Simulation summary

- FeTh2S5 (C2/c): r²SCAN electron m* (∥ b) 5.4 m0, effective mass of electrons in the [10−1] direction 11 m0, electron effective mass at 25° from the normal to the ab plane 18 m0